formula	space group	system	functional	remark	result
tetragonal VCoB2	#119	(100)-oriented surface, thickness t = 7.4 Å	PBEsol	-	surface energy 4.1 J/m2
monoclinic W2MoGe2Si4	#8	neutral antisite Si on the W sublattice (next to 10 Si), 27-atom host supercell, chemical potentials taken from the elemental phases	PBEsol	-	ΔE_f 4.7 eV
orthorhombic CdPdO2	#53	-	MACE-MPA-0 (machine-learned potential)	without LO-TO splitting	maximum zone-center phonon frequency (no LO-TO splitting) 540 1/cm
VFeSb	F-43m	-	r2SCAN	doubtful: it includes the strain energy of another functional's geometry	formation enthalpy -0.1 eV atom⁻¹